Computed values

transition-state theory on rev-vdW-DF2//r²SCAN+rVV10 predicts that the reaction [C4H9S]* + Si2Cl6 → Cl* + [C4H9S]Si(SiCl3)Cl2 at a full inhibitor layer of butanethiol (bound by BuSH → C4H9S* + ½ H2; 5.6 per nm²), less one molecule per cell, on bare TiN(100) (1.78 nm² cell, gas at 10 Pa) (remark: not checked against measurements; other bonds change too; the reference layer relaxed to a lower form; with estimated vibrations) has a log10 of the site-normalized net reaction rate in s⁻¹ at 250 °C, with competing channels neglected of -19.3, a log10 of the site-normalized net reaction rate in s⁻¹ at 400 °C, with competing channels neglected of -15.3 and a log10 of the site-normalized net reaction rate in s⁻¹ at 550 °C, with competing channels neglected of -12.7.
optB88-vdW//r²SCAN+rVV10 gives HfCl4 adsorbed on a full inhibitor layer of phenol (bound by phenol → C6H5O* + ½ H2; 4.7 per nm²), less one molecule per cell, on bare Cu(111) (1.48 nm² cell) (remark: not checked against measurements; the inhibitors move aside, over an unknown barrier) an energy change on adsorption of the intact molecule (negative if bound) of -0.65 eV.